According to r2SCAN, a Zn atom (with a share of the trapped electrons; neighbours O at 2.08, 2.09 and 2.12 Å; nearest metal Ga at 2.38 Å; 4.52 Å from the defect) at interstitial H (charge -1; as a hydroxyl; nearest metals Zn at 2.5 Å, Ga at 2.7 Å, Ga at 2.8 Å, Zn at 2.8 Å and In at 2.9 Å) in a-InGaZnO4 model prepared by cooling at 3 K/ps (remark: a learned potential made the glass; metals trap two of the electrons, and in HSE06 such forms are almost never as stable as charge +1) has a s-electron gain inside the atomic sphere vs. the same atom with no defect of 0.08.